First-principles data

When Rh3Se8 (space group #148) is calculated with r2SCAN meta-GGA, the stiffness coefficient c15 is 0.4 GPa.